VCr2Rh5 [I4/mmm, No. 139] by DFT (r2SCAN) -> elastic tensor component C11 406 GPa, elastic tensor component C12 73.6 GPa, elastic tensor component C13 162 GPa, elastic tensor component C33 342 GPa, elastic tensor component C44 156 GPa, elastic tensor component C66 76.1 GPa
cadmium iodide [R-3m, No. 166] by r²SCAN shifted to the HSE06 gap+SOC -> refractive index in the long-wavelength limit 2.24, ion-clamped dielectric constant 5.00, index of refraction n for 589 nm light 2.35, static electronic birefringence 0.032, double refraction for 589 nm light 0.035, Abbe number 14 [experimental value: CdI2 (phase not stated): refractive index 2.7 (at 600 nm), electronic permittivity 4.3 (along c, infrared reflectivity), size of the birefringence 0.2 (single crystal, at 650 nm, approximate, uniaxial negative)]
Y3IrAl3Si2 [P-62m, No. 189] by DFT (r2SCAN) -> elastic tensor component C11 181 GPa, elastic tensor component C12 54.0 GPa, elastic tensor component C13 68.5 GPa, elastic tensor component C33 219 GPa, elastic tensor component C44 106 GPa
LaPd5InP2 [P4/mmm, No. 123] by DFT (r2SCAN) -> ħω_p 4.15 eV, vF,rms 4.95 ×10⁵ m/s, figure of merit ρ0λ 15.0 ×10⁻¹⁶ Ω m², minimum plasma energy ħω_p 4.09 eV, max. plasma freq. 4.19 eV, ρ × λ (best axis) 14.9 ×10⁻¹⁶ Ω m²